DFT results

PBEsol ΔSCF on r2SCAN+rVV10 geometries gives a surface O atom (bonded to 2 Hf, and to Sn of the adsorbate; 0.1 Å above the adsorbate-free surface's top heavy atom) beside intact adsorbed Sn(NMe2)4 on clean monoclinic HfO2(-111) surface (coverage 0.76 per nm²) (remark: its lab check passed, but had no case like this) an O 1s BE (vs. E_vac of the adsorbate-free surface, one-point calibration to experiment) of 534.89 eV and an O 1s binding energy shift relative to the substrate peak of -0.77 eV.

HSE06 ΔSCF on r2SCAN+rVV10 geometries predicts that a surface O atom (bonded to 2 H and 3 Mg; donating an H bond to Br, donating 2 H bonds to O; 0.2 Å above the adsorbate-free surface's top heavy atom) beside reacted HBr (split into Br (with no bond to the surface) and H (on O)) on hydroxyl-covered MgO(111) bearing 13.1 bridge-bonded OH per nm² (coverage 1.09 per nm²) (remark: its lab check passed, but had no case like this; other products may be lower) has an O 1s BE (vs. E_vac of the adsorbate-free surface, one-point calibration to experiment) of 536.06 eV and an O 1s binding energy shift relative to the substrate peak of 3.97 eV.

RPBE ΔSCF on r2SCAN+rVV10 geometries predicts that an O atom (in O3Ru; bonded to Ru) of the adsorbed product of the step RuO4 → RuO3* + O* on bare Ir(111) (coverage 0.98 per nm²) (remark: its lab check passed, but had no case like this; the product may have lower forms) has an O 1s binding energy (referenced to the Fermi level, calibrated to one measured line) of 529.40 eV.

r2SCAN ΔSCF on r2SCAN+rVV10 geometries gives an O atom (bonded to Mo) of intact adsorbed MoO2Cl2 on uncovered (111) face of platinum (coverage 0.94 per nm²) (remark: its lab check passed, but had no case like this; partly dissociated, with a bond stretched by over 18%) an O 1s binding energy (referenced to the Fermi level, calibrated to one measured line) of 529.53 eV.

PBEsol ΔSCF on r2SCAN+rVV10 geometries predicts that a surface O atom (bonded to H and Ga, and to Ga of the adsorbate; 0.3 Å below the adsorbate-free surface's top heavy atom) beside the adsorbed product of the step O-H* + GaEt3 → O-GaEt2* + C2H6 on hydroxyl-terminated beta-Ga2O3 (010) surface carrying 5.8 OH/nm² at terminal sites and 5.8 OH/nm² at bridging sites (coverage 0.73 per nm²) (remark: its lab check passed, but had no case like this; the product may have lower forms) has an O 1s BE (vs. E_vac of the adsorbate-free surface, one-point calibration to experiment) of 537.32 eV and an O 1s binding energy shift relative to the substrate peak of 1.55 eV.

PBEsol ΔSCF on r2SCAN+rVV10 geometries gives a surface O atom (bonded to Si, and to Cr of the adsorbate; 0.4 Å below the adsorbate-free surface's top heavy atom) beside the adsorbed product of the step O-H* + CrO2Cl2 → O-CrO2Cl* + HCl on (101) face of alpha-cristobalite SiO2 carrying 4.9 hydroxyls per square nanometre as single silanols (coverage 0.61 per nm²) (remark: its lab check passed, but had no case like this; the product may have lower forms; less sure, as electrons probably drifted into a level that the hole pulls down) an O 1s BE (vs. E_vac of the adsorbate-free surface, one-point calibration to experiment) of 538.22 eV and an O 1s binding energy shift relative to the substrate peak of 0.28 eV.

PBEsol ΔSCF on r2SCAN+rVV10 geometries predicts that an O atom (in CH3O; bonded to C, and to 2 Zn of the surface) of the adsorbed product of the step MeOH → OMe* + H* (MeOH dissociates at a bond to H) on adsorbate-free wurtzite-type ZnO(10-10) (coverage 0.75 per nm²) (remark: the product may have lower forms) has an O 1s BE (vs. E_vac of the adsorbate-free surface, one-point calibration to experiment) of 536.18 eV and an O 1s binding energy shift relative to the substrate peak of 0.57 eV.

r2SCAN ΔSCF on r2SCAN+rVV10 geometries predicts that an O atom (bonded to C; O-C 1.14 Å; one of 2 alike) of intact adsorbed dicobalt hexacarbonyl tert-butylacetylene on bare β-Si3N4(0001) (coverage 0.67 per nm²) (remark: its lab check passed, but had no case like this; the surface is metastable, as it has a lower form; partly dissociated, with a bond stretched by over 18%; at best metastable, as a reacted form is lower; a bond of the surface opens; less sure, as electrons probably drifted into a level that the hole pulls down) has an O 1s BE (vs. E_vac of the adsorbate-free surface, one-point calibration to experiment) of 538.97 eV.